Simulation summary

ωB97X-D3(BJ) predicts that the gas-phase protolysis TaH(NH2)2Cp2 + NH3 → Ta(NH2)3Cp2 + H2 has an activation entropy at 298 K and 1 bar (from separated reactants, singlet path) of -152.6 J/(mol K) and a zero-point contribution to the activation enthalpy (from separated reactants, singlet path) of -8.4 kJ/mol. ωB97X-D3(BJ) predicts that GaF₃ + SiHCl₃ → Ga(SiCl₃)F₂ + HF (silylation, gas phase) has an activation entropy at 298 K and 1 bar (from separated reactants, singlet path) of -149.4 J/(mol K) and a zero-point contribution to the activation enthalpy (from separated reactants, singlet path) of -6.1 kJ/mol. ωB97X-D3(BJ) gives the reaction of Rh(CH₂CHCH₂)₃ with HBr to form Rh(CH₂CHCH₂)₂Br and CH₃CHCH₂ in the gas phase an activation entropy at 298 K and 1 bar (from separated reactants, singlet path) of -151.9 J/(mol K) and a zero-point contribution to the activation enthalpy (from separated reactants, singlet path) of 2.6 kJ/mol. ωB97X-D3(BJ) predicts that the gas-phase ligand exchange GeCl4 + Ga(CH3)3 → GeCl3CH3 + Ga(CH3)2Cl has an activation entropy at 298 K and 1 bar (from separated reactants, singlet path) of -181.5 J/(mol K) and a zero-point contribution to the activation enthalpy (from separated reactants, singlet path) of 8.1 kJ/mol. ωB97X-D3(BJ) predicts that the gas-phase protolysis Ir(hfac)(CO)2 + HCl → IrCl(CO)2 + Hhfac (Hhfac: hexafluoroacetylacetone (enol), hfac: hexafluoroacetylacetonate) has an activation entropy at 298 K and 1 bar (from separated reactants, singlet path) of -132.0 J/(mol K) and a zero-point contribution to the activation enthalpy (from separated reactants, singlet path) of 1.6 kJ/mol. ωB97X-D3(BJ) gives the gas-phase reaction CoCp(CO)2 + Si(OH)(OSiH3)3 → Co(OH)(CO)2 + Si(OSiH3)3(cyclo[CHCHCHCHCH]) (second reactant: a molecular model of a lone silanol; surface modeled: silica) (remark: another of the model's groups binds in the highest saddle, which may lie too low) an activation entropy at 298 K and 1 bar (from separated reactants, singlet path) of -254.9 J/(mol K) and a zero-point contribution to the activation enthalpy (from separated reactants, singlet path) of 4.1 kJ/mol. ωB97X-D3(BJ) predicts that the protonolysis reaction In(CH₃)₃ + (CH₃)₂NNH₂ → In(CH₃N(CH₃)NH)(CH₃)₂ + CH₄ in the gas phase has an activation entropy at 298 K and 1 bar (from separated reactants, singlet path) of -185.7 J/(mol K) and a zero-point contribution to the activation enthalpy (from separated reactants, singlet path) of -7.6 kJ/mol. ωB97X-D3(BJ) predicts that the gas-phase reaction of dicarbonyl(cyclopentadienyl)ethylruthenium with HBr to form Ru(C₂H₅)Br(CO)₂ and cyclopentadiene has an activation entropy at 298 K and 1 bar (from separated reactants, singlet path) of -152.1 J/(mol K) and a zero-point contribution to the activation enthalpy (from separated reactants, singlet path) of 4.0 kJ/mol. ωB97X-D3(BJ) gives the reaction of BBr(OH)₂ with H₂O to form B(OH)₃ and HBr in the gas phase an activation entropy at 298 K and 1 bar (from separated reactants, singlet path) of -144.1 J/(mol K) and a zero-point contribution to the activation enthalpy (from separated reactants, singlet path) of 5.2 kJ/mol.